DFT results

Calculations on Zr2CO (C2/c) with r2SCAN meta-GGA yield a σ_abs/V for a small spherical nanoparticle in water at λ = 400–700 nm of 39 μm²/μm³ and a σ_abs/V for a small spherical nanoparticle in water at λ = 700–1350 nm of 3.9 μm²/μm³.

With r2SCAN meta-GGA, we obtain for ScHf3Zr2N6 (C2/m) a σ_abs/V for a small spherical nanoparticle in water at λ = 400–700 nm of 62 μm²/μm³ and a σ_abs/V for a small spherical nanoparticle in water at λ = 700–1350 nm of 1.3 μm²/μm³.

With r2SCAN meta-GGA, we obtain for ZrCuSi2 (P4/nmm) a σ_abs/V for a small spherical nanoparticle in water at λ = 400–700 nm of 13 μm²/μm³ and a σ_abs/V for a small spherical nanoparticle in water at λ = 700–1350 nm of 4.8 μm²/μm³.

Calculations on La2Cu3Zn2 (Cmcm) with r2SCAN meta-GGA yield a σ_abs/V for a small spherical nanoparticle in water at λ = 400–700 nm of 21 μm²/μm³ and a σ_abs/V for a small spherical nanoparticle in water at λ = 700–1350 nm of 4.3 μm²/μm³.